{"compound": "MgZn3O4(100) surface", "space_group": "I4/mmm", "system": "d_slab = 8.5 Å", "method": "PBEsol+D3(BJ)", "remark": "doubtful: it includes the strain energy of another functional's geometry", "surface energy γ [J/m2]": 1.54}
{"compound": "Hf2TiGe2(100) surface", "space_group": "P4/mbm", "system": "d_slab = 10.3 Å", "method": "SG4", "remark": "doubtful: it includes the strain energy of another functional's geometry", "surface energy γ [J/m2]": 2.53}
{"compound": "beta-beryllium nitride(10-10) surface", "system": "d_slab = 9.8 Å", "method": "hybrid DFT (HSE06)", "surface energy γ [J/m2]": 1.84}
{"compound": "Sr4Cu2Al3(110) surface", "space_group": "C2/m", "system": "d_slab = 11.7 Å", "method": "DFT (r2SCAN)", "surface energy γ [J/m2]": 0.77}
{"compound": "Pd5Te(010) surface", "space_group": "C2/m", "system": "d_slab = 4.0 Å", "method": "HSEsol", "remark": "doubtful: it includes the strain energy of another functional's geometry", "surface energy γ [J/m2]": 1.52}
{"compound": "RbNbAsO5Cl(100) surface", "space_group": "P4/nmm", "system": "d_slab = 10.0 Å", "method": "DFT-PBEsol", "surface energy γ [J/m2]": 0.46}
{"compound": "Au2GaTe3", "space_group": "Cc", "system": "(010) surface, 19.7 Å film", "method": "hybrid DFT (HSE06)", "remark": "doubtful: it includes the strain energy of another functional's geometry", "surface energy γ [J/m2]": 0.27}
{"compound": "MgFe6Ge4(0001) surface", "space_group": "R-3m", "system": "d_slab = 13.0 Å", "method": "SevenNet-l3i5 (machine-learned potential)", "surface energy γ [J/m2]": 1.34}
{"compound": "Pt3Te2(10-10) surface", "space_group": "R32", "system": "d_slab = 7.8 Å", "method": "hybrid DFT (HSE06)", "remark": "doubtful: it includes the strain energy of another functional's geometry", "surface energy γ [J/m2]": 0.66}
{"compound": "Pt2AuCu(11-20) surface", "space_group": "P63/mmc", "system": "d_slab = 6.9 Å", "method": "EAM (force field)", "surface energy γ [J/m2]": 1.98}
{"compound": "MgCo4Ga3(11-20) surface", "space_group": "R-3m", "system": "d_slab = 4.0 Å", "method": "DFT (r2SCAN)", "remark": "doubtful", "surface energy γ [J/m2]": 1.38}
{"compound": "IrCo2Al(110) surface", "space_group": "P4/mmm", "system": "d_slab = 9.2 Å", "method": "DFT-PBEsol", "surface energy γ [J/m2]": 2.73}
{"compound": "LaSc2Al3(110) surface", "space_group": "P4/mmm", "system": "d_slab = 9.8 Å", "method": "DFT-PBEsol", "surface energy γ [J/m2]": 1.16}
{"compound": "NbW2(100) surface", "space_group": "Cmmm", "system": "d_slab = 4.8 Å", "method": "DFT (r2SCAN)", "surface energy γ [J/m2]": 3.77}
{"compound": "Na2SrCoO4(100) surface", "space_group": "I-4", "system": "d_slab = 11.4 Å", "method": "PET-OMat-S+D3(BJ) (machine-learned potential)", "surface energy γ [J/m2]": 0.88}
{"compound": "Ti2Al(10-10) surface", "space_group": "P63/mmc", "system": "d_slab = 3.9 Å", "method": "r2SCAN+rVV10", "surface energy γ [J/m2]": 2.54}
{"compound": "YZrCo2(110) surface", "space_group": "P4/mmm", "system": "d_slab = 4.5 Å", "method": "HSE12s", "remark": "doubtful: it includes the strain energy of another functional's geometry", "surface energy γ [J/m2]": 1.79}
{"compound": "CsRbH2Cl4(100) surface", "space_group": "I422", "system": "d_slab = 7.2 Å", "method": "DFT (r2SCAN)", "surface energy γ [J/m2]": 0.11}
{"compound": "calcium metagermanate perovskite(001) surface", "space_group": "Pnma", "system": "d_slab = 7.9 Å", "method": "rigid-ion Morse (force field)", "surface energy γ [J/m2]": 1.86}
{"compound": "In3Ga2P4Sb(010) surface", "space_group": "Cm", "system": "d_slab = 6.2 Å", "method": "DFT (r2SCAN)", "surface energy γ [J/m2]": 0.73}
{"compound": "Ta5Mo(110) surface", "space_group": "P4/mmm", "system": "d_slab = 6.9 Å", "method": "PET-OMat-S (machine-learned potential)", "surface energy γ [J/m2]": 2.38}
{"compound": "ZrCuSn(010) surface", "space_group": "Pnma", "system": "d_slab = 4.3 Å", "method": "DFT (r2SCAN)", "surface energy γ [J/m2]": 1.36}
{"compound": "CaMg5Y4", "space_group": "P4/mmm", "system": "(101) surface, 11.1 Å film", "method": "DFT (LDA)", "remark": "doubtful: it includes the strain energy of another functional's geometry", "surface energy γ [J/m2]": 1.16}
{"compound": "Mn3Ni(100) surface", "space_group": "I4/mmm", "system": "d_slab = 5.2 Å", "method": "MEAM (force field)", "surface energy γ [J/m2]": 1.73}